Formula & Case & Functional & Remark & Initial-state In 1s binding energy relative to the average for indium in the defect-free film [eV] & Initial-state In 1s core-level binding energy shift relative to the same atom in the defect-free structure [eV] \\
\hline
amorphous InGaZnO4 (cooled at 270 K/ps) & In atom (bonded to 5 O; 3.25 Å from the defect) at interstitial H (charge +1; as a hydroxyl; nearest metals Ga at 2.3 Å, Ga at 2.7 Å, Zn at 2.7 Å, In at 2.8 Å and Zn at 3.0 Å) & r²SCAN & not checked against measurements; a learned potential made the glass; without the cell's charged background, about 0.2 eV higher per unit of positive charge; with the core hole its sign may differ & 0.44 & 0.14 \\